a-InGaZnO (In:Ga:Zn = 2:1:1), no defects by LAK on r2SCAN geometries (remark: such values missed their lab check; a learned potential made the glass) → average absolute oxygen-17 quadrupole coupling constant C_Q (mean of 7 quenched samples) 3.31 MHz, smallest site-averaged ¹⁷O C_Q magnitude among 7 quenched models 3.11 MHz, upper end of the range of mean ¹⁷O C_Q magnitudes across 7 quenched samples 3.53 MHz, scatter (1σ) of the mean size of the quadrupole coupling C_Q of ¹⁷O (over 7 quenched samples) 0.17 MHz, mean size of the quadrupole coupling C_Q of ⁶⁷Zn (mean over 7 quenched samples) 23.0 MHz, mean size of the quadrupole coupling C_Q of ⁶⁷Zn (lowest of 7 quenched samples) 20.3 MHz
Ir(111), with a quarter layer of O in fcc hollows (2×2), Si atom (bonded to O and 3 Ir of the surface) of reacted SiH3 (split into Si (on Ir and O), OH (with O from the slab, with no bond to the surface) and 2 × H (on Ir)), coverage 0.98 per nm² by PBEsol ΔSCF on r2SCAN+rVV10 geometries (remark: not checked against measurements; other products may be lower) → ΔBE(Si 2p3/2) vs. Si bonded to 4 H in gas-phase SiH4, after adding the work function Φ of the adsorbate-free surface -0.90 eV
α-Al2O3, In on the Al site, charge +1, spin 1/2, about C1 symmetry, nucleus: O with 3 Al at 1.88 to 1.97 Å and 1 In at 2.16 Å, 2.71 Å from the atom with the most spin by r2SCAN on HSE06 geometries (remark: in a test radical the isotropic part was over 25% off the all-electron value) → a_iso(¹⁷O) -1.89 MHz, axial component of the ¹⁷O hyperfine tensor, (A∥ − A_iso)/2 -4.34 MHz
amorphous InGaZnO4, In atom (bonded to 5 O; 3.94 Å from the defect) at an O vacancy holding two H (charge 0; as one H on metal and a hydroxyl; the missing O was bonded to 3 In; nearest metals In at 2.0 Å, In at 2.1 Å, In at 2.3 Å, Zn at 3.0 Å and Zn at 3.2 Å) by LAK on r2SCAN geometries (remark: such values missed their lab check, which had only other elements; a learned potential made the glass; it may ionize in a larger cell; includes a lasting rearrangement of the glass) → C_Q (e²qQ/h) of ¹¹⁵In 287 MHz
loss of Cl⁻ from MoCl2(OH) on gas-phase electron attachment to leave neutral MoCl(OH) by B2GP-PLYP-D3(BJ)//ωB97X-D3(BJ) (remark: not checked against measurements) → thermochemical threshold at 0 K 0.68 eV
Y-doped wurtzite GaN with Y on 16.7% of cation sites, (0001) film, +1% biaxial strain, one Ga40Y8N48 SQS by DFT-r2SCAN (remark: the same calculation in HSE06 missed its lab check) → calculated E_g (counting any defect levels) 2.19 eV
polar o-phase (Pca21) ZrO2 (100) film with 4 layers of metal ions and vacuum on both sides, P ∥ c, 2 H2O(ads) per face, 26 Å² cell by r2SCAN+rVV10 (remark: not checked against measurements; sensitive to the arrangement of H; the k-mesh can miss a band edge) → bulk-referenced electron affinity (average of the two surfaces) 1.90 eV
Y-doped tetragonal (P42/nmc) HfO2 with Y on 6.25% of cation sites and compensating vacancies on 1.56% of O sites, no applied stress, one SQS realization with cell contents Hf30Y2O63 by DFT-r2SCAN (remark: not checked against measurements; the tetragonal cell is distorted, and is tetragonal only on average) → orientationally averaged ε_∞ 4.66